Computed values

Zr5Te6 (P-3m1), Na substituting for Zr (site 1 of 4), 1 in 15; WC (remark: doubtful: it includes the strain energy of another functional's geometry); ΔE<sub>sub</sub>: 1.59 eV
Tl<sub>2</sub>ReCl<sub>2</sub>Br<sub>4</sub>(110) (C2/m, monoclinic), 17.2-Å-thick slab; r2SCAN (remark: not the ground state); calculated energy gap: 1.41 eV
Sc<sub>3</sub>Co<sub>2</sub>Zn<sub>3</sub> (P-62m, hexagonal), neutral zinc vacancy, 24-atom simulation cell, with respect to the elemental phases; LDA (remark: doubtful: it includes the strain energy of another functional's geometry); formation energy: 1.51 eV
Fr<sub>3</sub>FeF<sub>6</sub> (Fm-3m, cubic), manganese substitutional on iron, 1 in every 4 substituted; HSE12; total spin moment m<sub>s</sub> of the cell: 19 Bohr magnetons; maximum local spin moment: 4.394 Bohr magnetons
BeZnCd8S4Te6 (Pm); r2SCAN; m<sub>e</sub>*: 0.12 m₀
Ca<sub>2</sub>Ni<sub>2</sub>Ge (C2/c, monoclinic); r2SCAN; enthalpy of formation: -0.41 eV/atom
Y<sub>2</sub>PdGe(110) (P2<sub>1</sub>/m, monoclinic), 10.0-Å-thick slab; BLYP; D(E) averaged from about 0.2 eV below to about 0.2 eV above E<sub>F</sub>: 0.868 states/eV per atom
Sr<sub>4</sub>IrO<sub>6</sub> (R-3c, rhombohedral), selenium substitutional on oxygen, 1 in every 24 substituted; r2SCAN+D3(BJ)-ATM (remark: doubtful: it includes the strain energy of another functional's geometry); ΔE<sub>sub</sub>: 3.15 eV
ZrOTe (P4/nmm, tetragonal); mTASK; m<sub>e</sub>*: 1.02 m₀
Sr<sub>2</sub>AuZn<sub>4</sub>Sn<sub>3</sub> (P-4m2, tetragonal); r2SCAN; D(E) averaged from about 0.4 eV below to about 0.4 eV above E<sub>F</sub>: 0.319 states/eV per atom
Ti<sub>5</sub>Se<sub>4</sub> (I4/m, tetragonal), tin substitutional on titanium (7-fold site), 1 in every 15 substituted; OFR2 (remark: doubtful: it includes the strain energy of another functional's geometry); ΔE<sub>sub</sub>: 3.01 eV
As<sub>14</sub>Au<sub>2</sub>Te<sub>19</sub> (P1, triclinic), near configuration; PET-OMat-S (machine-learned potential) (remark: doubtful: it includes the strain energy of another functional's geometry); pair binding energy (negative = bound): -0.777 eV
BaSrCu (P1, triclinic), gold substitutional on copper (site 2 of 2), 1 in every 12 substituted; HSE06 (remark: doubtful); calculated energy of the lowest unoccupied state relative to the highest occupied state: 0.077 eV
VMnFeAl (F-43m), Sn substituting for Al, 1 in 8; r2SCAN (remark: doubtful); D(E) averaged from about 0.4 eV below to about 0.4 eV above E<sub>F</sub>: 0.589 states/eV per atom; total spin moment m<sub>s</sub> of the cell: 7 Bohr magnetons
Ca2RhGeSn(010) surface (C2/m, monoclinic), 4.4 Å film; r2SCAN; surface formation energy: 1.06 J/m^2
BaSr<sub>3</sub>Sb<sub>4</sub>H<sub>4</sub> (P1, triclinic); LDA (remark: doubtful: it includes the strain energy of another functional's geometry); enthalpy of formation: -0.75 eV/atom